Calculated properties

Crystal	Symmetry	Method	Result	measured
Mg2CaHgS4	R3m	SevenNet-l3i5 (machine-learned potential)	second-order elastic constant C11 104.7 GPa; second-order elastic constant C12 52.70 GPa; second-order elastic constant C13 46.40 GPa; second-order elastic constant C33 117.6 GPa; second-order elastic constant C44 -48.87 GPa	-
platinum	Fm-3m	GFN1-xTB (tight binding)	second-order elastic constant C11 196.9 GPa; second-order elastic constant C12 189.8 GPa; second-order elastic constant C44 -15.74 GPa	C11 346 GPa (single crystal), C12 250.7 GPa (cubic, single crystal), C44 77 GPa (fcc)
CuBiAsCl	P3m1	PET-MAD-S 1.6+D3(BJ) (machine-learned potential)	second-order elastic constant C11 61.32 GPa; second-order elastic constant C12 24.12 GPa; second-order elastic constant C13 7.43 GPa; second-order elastic constant C33 37.60 GPa; second-order elastic constant C44 -9.69 GPa	-
CuBiTe2	R3m	PET-OMat-S (machine-learned potential)	second-order elastic constant C11 40.42 GPa; second-order elastic constant C12 29.77 GPa; second-order elastic constant C13 29.11 GPa; second-order elastic constant C33 61.42 GPa; second-order elastic constant C44 -8.10 GPa	-